tetragonal WPt4 (No. 87)
functional: EAM (force field)
frequency of the lowest Γ-point optical mode (negative values denote imaginary frequencies): 86.01 cm-1

orthorhombic TaMoS3Se (No. 26), 2D slab, 1-layer
functional: SevenNet-l3i5 (machine-learned potential)
remark: doubtful: it includes the strain energy of another functional's geometry
ΔH_f: -0.92 eV atom⁻¹

double perovskite strontium aluminum niobate, substitutional In impurity at the Sr site (In(Sr)), sublattice concentration 1/8
functional: rMS-RPBEl
calculated largest gap near E_F: 1.416 eV
calculated highest occupied to lowest unoccupied eigenvalue gap: 0.397 eV

Ni2Cu (C2/c), (100) surface, 9.5 Å film
functional: PBEsol
γ_surf: 2.53 J/m²

K4Au4SeS7 (Imm2)
functional: r²SCAN
calculated bandgap: 1.23 eV

triclinic RbBi2Br7 (No. 2)
functional: PET-MAD-S 1.6 (machine-learned potential)
V/N: 36.7 Å3/atom

MgPdNiO4 (Imma)
functional: r2SCAN+rVV10
electronic DOS in a window of about ±0.4 eV centered on the Fermi energy: 0.206 states/eV per atom
spin polarization around the Fermi energy: 29.93 %
largest local magnetic moment (spin contribution): 1.647 μB

tetragonal strontium orthostannate (Sr2SnO4) (No. 138), substitutional Ru impurity at the Sn site (Ru(Sn)), sublattice concentration 1/4
functional: r²SCAN
total magnetic moment per cell: 2 μB

orthorhombic Hf2TiVO8 (No. 47), neutral vanadium-on-Hf antisite defect (site 2 of 2), calculated in a cell of 36 atoms
functional: r2SCAN+D3(BJ)-ATM
total magnetic moment per cell: 4 μB
largest local magnetic moment (spin contribution): 1.004 μB

BaSrRh6Zn4 (P6/mmm)
functional: BEEF-vdW
electronic DOS in a window of about ±0.4 eV centered on the Fermi energy: 1.170 states/eV per atom
maximum phonon frequency at Γ (simulation cell): 263.3 cm-1
excess enthalpy over a mechanical mixture of P6/mmm SrRh3Zn2 and P6/mmm BaRh3Zn2: 3.120 meV atom⁻¹

orthorhombic ScCu2Si (No. 63), (001) facet, 6.3 Å thick film
functional: r2SCAN+D3(BJ)-ATM
electronic DOS in a window of about ±0.2 eV centered on the Fermi energy: 0.552 states/eV per atom

tetragonal CrCu8 (No. 139), (100) facet, 7.6 Å thick film
functional: r²SCAN
mean nearest-neighbor separation: 2.483 Å
film thickness (nucleus to nucleus): 6.213 Å
minimum distance between any two atoms: 2.434 Å